Calculated properties

rhombohedral TiSeHI (space group No. 160)
functional: PBEsol+DMFT
highest long-lived on-site d-electron moment in the paramagnetic (PM) phase: 0.045 Bohr magnetons
max. d-shell μ_inst: 1.536 Bohr magnetons